Simulation summary

| formula | space group | case | theory | remark | ΔE<sub>f</sub> [eV] |
|---|---|---|---|---|---|
| monoclinic ordered AlP<sub>0.125</sub>As<sub>0.625</sub>Sb<sub>0.25</sub> | Cm | V<sub>Al</sub><sup>0</sup> (site 5 of 8), 32-atom host supercell, chemical potentials taken from the elemental phases | r2SCAN | doubtful | 3.08 |
| Ba2InTe4 | P21/m | neutral Te-on-In antisite, 28-atom cell, from the pure elements | PBEsol | doubtful: the k-mesh, or the interpolation on it, may be too coarse | 1.85 |
| rhombohedral Ba-Pt-Ni compound Ba<sub>2</sub>PtNi | R3m | V<sub>Ni</sub><sup>0</sup>, 28-atom host supercell, chemical potentials taken from the elemental phases | r2SCAN | - | 0.13 |
| scheelite-type BaWO4 | I41/a | neutral F interstitial, 24-atom cell, from the pure elements | HSE06 | doubtful: it includes the strain energy of another functional's geometry | -0.28 |
| K2MgCl2I2 | I4/mmm | neutral H interstitial, 35-atom cell, from the pure elements | r²SCAN+D4 | - | 2.18 |
| BaMg4In8 | C2/m | neutral Mg interstitial, 26-atom cell, from the pure elements | LDA | doubtful: it includes the strain energy of another functional's geometry | 0.42 |
| monoclinic Cd<sub>4</sub>SnS<sub>3</sub>Te<sub>2</sub> | Cm | V<sub>Cd</sub><sup>0</sup> (site 2 of 4), 30-atom host supercell, chemical potentials taken from the elemental phases | PET-OMat-S (machine-learned potential) | - | 0.76 |
| trigonal HfSn<sub>3</sub>S<sub>4</sub>Se<sub>4</sub> | P3m1 | Hf<sub>Sn</sub><sup>0</sup> (site 1 of 3), 36-atom host supercell, chemical potentials taken from the elemental phases | PET-OMat-S+D3(BJ) (machine-learned potential) | - | -2.78 |
| La6SiP2Se3 | C2/m | neutral P vacancy, 36-atom cell, from the pure elements | PBEsol | - | 3.91 |
| monoclinic In<sub>4</sub>Ga<sub>3</sub>BP<sub>8</sub> | P2 | O<sub>i</sub><sup>0</sup>, 32-atom host supercell, chemical potentials taken from the elemental phases | r2SCAN | - | -2.20 |
| triclinic ordered In<sub>0.5</sub>Ga<sub>0.5</sub>P<sub>0.875</sub>As<sub>0.125</sub> | P1 | V<sub>Ga</sub><sup>0</sup> (site 1 of 4), 32-atom host supercell, chemical potentials taken from the elemental phases | HSE06 | doubtful: it includes the strain energy of another functional's geometry | 4.80 |
| Mg3Y3Ag2Zn | P31m | neutral Zn-on-Ag antisite, 27-atom cell, from the pure elements | PET-OMAD-S (machine-learned potential) | - | 0.00 |
| cubic Mn-Fe-Ga compound Mn<sub>2</sub>FeGa | Fm-3m | V<sub>Ga</sub><sup>0</sup>, 32-atom host supercell, chemical potentials taken from the elemental phases | optB86b-vdW | doubtful: it includes the strain energy of another functional's geometry | 2.36 |
| hexagonal scandium tin nitride Sc<sub>3</sub>SnN<sub>2</sub> | P6<sub>3</sub>/mmc | Sn<sub>i</sub><sup>0</sup>, 36-atom host supercell, chemical potentials taken from the elemental phases | LDA | doubtful: it includes the strain energy of another functional's geometry | 4.78 |
| monoclinic barium lanthanum silver sulfide BaLaAgS<sub>3</sub> | P2<sub>1</sub>/m | S<sub>Ag</sub><sup>0</sup>, 24-atom host supercell, chemical potentials taken from the elemental phases | HSE06 | doubtful: it includes the strain energy of another functional's geometry | 1.60 |
| PdCuSn4 | Fmmm | neutral Sn-on-Pd antisite, 24-atom cell, from the pure elements | HSE06 | doubtful: it includes the strain energy of another functional's geometry | 2.85 |
| tetragonal magnesium indium selenide MgIn<sub>2</sub>Se<sub>4</sub> | P-42m | Cu<sub>i</sub><sup>0</sup>, 28-atom host supercell, chemical potentials taken from the elemental phases | PBEsol | - | 0.71 |
| tetragonal Mg-Sc-Cu compound Mg<sub>2</sub>Sc<sub>2</sub>Cu | I4/mmm | V<sub>Mg</sub><sup>0</sup>, 25-atom host supercell, chemical potentials taken from the elemental phases | SCAN+rVV10 | doubtful: it includes the strain energy of another functional's geometry | 1.40 |
| triclinic indium gallium antimonide In<sub>2</sub>Ga<sub>5</sub>Sb<sub>7</sub> | P1 | Li<sub>i</sub><sup>0</sup>, 28-atom host supercell, chemical potentials taken from the elemental phases | r2SCAN | doubtful | -0.06 |
| tetragonal zinc titanium nitride ZnTiN<sub>2</sub> | I-42d | F<sub>i</sub><sup>0</sup>, 40-atom host supercell, chemical potentials taken from the elemental phases | SevenNet-l3i5 (machine-learned potential) | - | -1.35 |
| tetragonal Zr-Pd-Al compound Zr<sub>2</sub>Pd<sub>9</sub>Al | P4/mmm | Al<sub>Zr</sub><sup>0</sup>, 24-atom host supercell, chemical potentials taken from the elemental phases | PBEsol | - | 1.15 |
| trigonal SnGe<sub>14</sub>C | P3m1 | C<sub>i</sub><sup>0</sup>, 48-atom host supercell, chemical potentials taken from the elemental phases | PET-OMAD-S (machine-learned potential) | - | 0.37 |
| tetragonal gallium sulfide Ga<sub>3</sub>S<sub>4</sub> | I4<sub>1</sub>/amd | V<sub>Ga</sub><sup>0</sup> (4-fold site), supercell size: 28 atoms, chemical potential limit: S-rich | r2SCAN | doubtful: it includes the strain energy of another functional's geometry | -2.70 |
| orthorhombic tantalum vanadium silicide TaV<sub>2</sub>Si<sub>6</sub> | C222 | Vac<sub>Ta</sub><sup>0</sup>, 36-atom host supercell, chemical potentials taken from the elemental phases | optB88-vdW | doubtful: it includes the strain energy of another functional's geometry | 2.76 |